{"compound": "ordered Mg0.5Zn0.5O", "space_group": "R-3m", "system": "12% unlike-species pairs, R-3m ordering", "method": "rigid-ion Morse (force field)", "energy relative to the R-3m order with 25% unlike pairs [meV/atom]": 0.119}